DFT results

Ni6GeP2 in P-62m by r2SCAN meta-GGA -> bulk modulus B 197 GPa